Calculated properties

Formula  System  Functional  Remark  log₁₀ of the forward rate constant kf (s⁻¹) at 200 °C  log₁₀ of the forward rate constant kf (s⁻¹) at 300 °C  log₁₀ of the forward rate constant kf (s⁻¹) at 400 °C
reaction Ni(tmeda)Cl2* → Ni(CH3N(CH2)CH2CH2N(CH3)CH3)Cl2* + H* on Ni/Si-terminated NiSi(111) precovered with 2.6 N(CH3)2 per nm²  1.54 nm² cell, tmeda: tetramethylethylenediamine  harmonic transition-state theory on r2SCAN+rVV10//rev-vdW-DF2  the same calculation in rev-vdW-DF2 missed its lab check on clean surfaces' barriers; an adsorbed state may be short-lived; the barrier may be too low, as DFT didn't follow the whole path; may be too fast, as any rise to the separated fragments isn't counted; may be bound too weakly, as this method favours another spin  4.3  5.9  7.0